First-principles data

Within B3LYP, rock-salt barium sulfide is found to have a bulk modulus B$_{0}$ of 41 GPa. Experimentally, it has a bulk modulus of 55.1 GPa (diamond-anvil powder XRD).

Within MS2, ThO$_{2}$ (thorium dioxide) (Fm-3m) is found to have a bulk modulus B$_{0}$ of 204 GPa. Experiment gives it a bulk modulus of 193 GPa (fluorite, single crystal, from stiffness constants).

Within GGA-PBE, wurtzite BeO (P63mc) is found to have a bulk modulus B$_{0}$ of 209 GPa. In experiments on it, the bulk modulus is 220.1 GPa (adiabatic).

NaCl-type sodium iodide was studied in rVV10, where its bulk modulus B$_{0}$ equals 18 GPa. As measured, it has a bulk modulus of 15.1 GPa (rocksalt, 293 K).